DFT results

Crystal; Space group; Case; Functional; Remark; Electron effective mass [m_0]
NbAlPb2O6; P4/mmm; +1.5% (001) biaxial strain, out-of-plane dimension fixed; DFT-LDA; doubtful; 0.41
Ge4N4OS; Cm; +2% [010] uniaxial strain; PBE+D2; -; 0.29
AgRbS; P4/nmm; -; PBEsol+D3(BJ); -; 0.19
HgIn2As2Br2; C2; -; PW91; -; 0.23
SnTiPbSrO6; Pmm2; -1.5% equibiaxial strain in (001); DFT-LDA; doubtful; 1.44
CsGeCl3; Pm-3m; cell parameters taken from CsGeBr3; TASK; -; 0.27
SnTiBa2O6; P4/mmm; +1.2% [001] uniaxial strain; LDA+U; -; 0.32
Al2AsSb; R3m; -; revTPSS; doubtful; 0.30